{"formula": "AgCl6CsKSb", "sg": "F-43m, No. 216", "xc": "optB88-vdW", "theoretical minimum direct band gap [eV]": 2.398}